Simulation summary

Q: What does r²SCAN give for BaNi₃O₄ (barium nickel oxide) (Cmmm, No. 65) (same cell size and shape as BaCu₃O₄) (remark: doubtful: the run may have ended in a false, metastable or unconverged electronic or spin state; without LO-TO splitting)?
A: The ω_max(Γ) is 582 cm-1.

Task: estimate the GGA-PBEsol result for InPt2Si2 (C2/m) (remark: without LO-TO splitting).
Answer: ω_max(Γ) 416 cm-1

Task: estimate the GGA-PBEsol result for NaBSiS₄ (I4̄, No. 82) (remark: without LO-TO splitting).
Answer: ω_max(Γ) 638 cm-1

Task: estimate the EAM (force field) result for Pd4PtAg4 (I4/mmm) (+1% uniaxial strain along [001]) (remark: without LO-TO splitting).
Answer: ω_max(Γ) 178 cm-1